Within PBE, the (10$\bar{1}$3) face of ScNbN$_{2}$ (P6$_{3}$/mmc) is found to have a specific surface energy of 2.47 J/m2.
Within PBE, the (110) surface of B2 PdBe (Pm-3m) is found to have an electron work function of 5.03 eV.